First-principles data

crystal, symmetry, system, method, remark, E_f [eV per atom], lab value
InGa2B2As5, Imm2, -, r2SCAN meta-GGA, -, -0.13, -
YLiO2, R-3m, -, DFT (PBEsol), -, -2.92, -
Ta₄SbAs₇, P1, -, PET-MAD-S 1.6 (machine-learned potential), -, -0.47, -
CdMg₂SO₂, Cm, -, r2SCAN meta-GGA, -, -1.89, -
RbNa2Bi, Fm-3m, -, r2SCAN meta-GGA, -, -0.50, -
ZrSnPtS6, Cm, -, DFT-LDA, doubtful: it includes the strain energy of another functional's geometry, -0.88, -
PdSi₂, Pnnm, -, TM, -, -0.27, -
V₂NAs, P6₃/mmc, -, DFT (PBEsol), -, -0.89, -
CsSnCl₂Br, Cm, -, HSE06 hybrid DFT, -, -1.44, -
SnTiMoS₅Se, Cm, -, DFT-LDA, doubtful: it includes the strain energy of another functional's geometry, -0.82, -
SrO, P6₃/mmc, initial structure: wurtzite, WC, -, -2.89, SrO (Fm-3m): formation enthalpy = -592 kJ/mol (298 K)
Ba₂Sr₄Ni₂SO₇, P1̄, -, HSE06 hybrid DFT, -, -2.23, -
TiNbAl₆, Cmmm, -, HSE06 hybrid DFT, doubtful: it includes the strain energy of another functional's geometry, -0.47, -
Al₆As₅N, P31m, -, AM05, doubtful: it includes the strain energy of another functional's geometry, -0.49, -
Sc₂NbZn, P4/mmm, -, mBEEF, -, -0.09, -
Hf₂Au₃Zn, P4mm, -, HSE06 hybrid DFT, doubtful: it includes the strain energy of another functional's geometry, -0.36, -
WNi₂, Cmcm, -, r2SCAN meta-GGA, -, -0.04, -
TaCoNi, Imma, -, HSE06 hybrid DFT, -, 0.08, -
Nb3WB4, Cm, -, HSE06 hybrid DFT, -, -0.82, -
ScYPtGa, Amm2, -, HSE06 hybrid DFT, -, -1.04, -
ScPd₂Si₂, I4/mmm, -, vdW-DF-C09, -, -0.84, -
La₂TeSeO₆F₂, P1, -, DFT (PBEsol), -, -2.44, -
MgCd₃S₄, P4̄3m, -, DFT-LDA, -, -0.90, -
HfZr4TaN6, P3m1, -, HSE06 hybrid DFT, doubtful: it includes the strain energy of another functional's geometry, -1.68, -